Computed values

Q: What does PBEsol give for the band of the bend of OH bonded to Hf and Si (one mode per cell) at the reacting site after the step O-Hf(OMe)3* + H2O → O-Hf(OH)(OMe)2* + MeOH (earlier: Hf(OMe)4 monomer binds at O-H and loses OMe as MeOH) on α-cristobalite SiO2(101) with 4.9 single silanols per nm² (1.6 nm² cell) (remark: such values missed their lab check in r2SCAN+rVV10; the product may have lower forms)?
A: The harmonic normal-mode frequency is 946 1/cm.